Simulation summary

GGA-PBEsol run on HfTaV2O6 [#146], pressure: 15 GPa finished: net moment = 0.10 μB per atom
HSE06 hybrid DFT run on MnTiCl6 [#148], [11-20], [0001] shear strain component = +3.38% finished: net moment = 0.62 μB per atom
SCAN+rVV10 run on Fe3Ni2 [#166] finished: net moment = 1.97 μB per atom [measured: Fe0.6Ni0.4 (alloy, Fm-3m): saturation moment per atom 1.82 μB]
DFT-LDA run on γ-nickel, (110) biaxial strain, ε = +0.5% finished: net moment = 0.57 μB per atom [measured: unstrained Ni (Fm-3m): saturation moment per atom 0.616 μB (near 0 K)]
PBEsol+SOC run on LiErNiSn [#216] finished: net moment = 0.67 μB per atom
r2SCAN meta-GGA run on Fe2Pd3 [#63], parallel spins finished: net moment = 1.47 μB per atom
GGA-PBEsol run on Mn7Ga [#139] finished: net moment = 0.30 μB per atom
r2SCAN+D3(BJ) run on TaFeTe2 [#156], two-up, one-down spin sequence finished: net moment = 0.08 μB per atom
r2SCAN meta-GGA run on Sr2Co4CuSb3 [#115] finished: net moment = 0.47 μB per atom
r2SCAN meta-GGA run on CoAg2Cu2 [I4/mmm], +2% biaxial strain in the (001) plane finished: net moment = 0.36 μB per atom
r2SCAN meta-GGA run on V3CoN2 [P63/mmc], on the lattice of V3ZnN2 (remark: doubtful) finished: net moment = 0.36 μB per atom
HISS run on C10H24N2NiO6 [#5] finished: net moment = 0.05 μB per atom
DFT-LDA run on CrPt5 [P4/mmm], +0.5% biaxial strain in the (001) plane finished: net moment = 0.00 μB per atom
r2SCAN meta-GGA run on Ti4CoHg [#123] finished: net moment = 0.05 μB per atom
BEEF-vdW run on FeCoPd4Ni5 [#8], (001) biaxial strain, ε = -1.5% finished: net moment = 0.83 μB per atom
SOGGA run on Ca3NiN2O [P4/mmm] (remark: not the ground state) finished: net moment = 0.25 μB per atom
r2SCAN meta-GGA run on CuAlF6 [#147], (0001) biaxial strain, ε = -1.6% (remark: doubtful) finished: net moment = 0.08 μB per atom
r2SCAN meta-GGA run on AgSnZnMnSe4 [#5], two-up, one-down spin sequence finished: net moment = 0.17 μB per atom
r2SCAN+SOC run on CeFe2Mg3 [#191] (remark: doubtful) finished: net moment = 0.00 μB per atom
DFT-LDA run on TaRuCoAl [#47] (remark: doubtful: the run may have ended in a false, metastable or unconverged electronic or spin state) finished: net moment = 0.03 μB per atom
BLYP run on Ir5Co [#38], parallel spins finished: net moment = 0.35 μB per atom
GGA-PBEsol run on Fe2Si [P-62m], at 1.5 GPa finished: net moment = 1.16 μB per atom
r2SCAN+rVV10 run on Ca2RuIrO6 [#12] (remark: doubtful: the run may have ended in a false, metastable or unconverged electronic or spin state) finished: net moment = 0.20 μB per atom
r2SCAN meta-GGA run on Mn2C [#58], parallel spins (remark: doubtful) finished: net moment = 1.77 μB per atom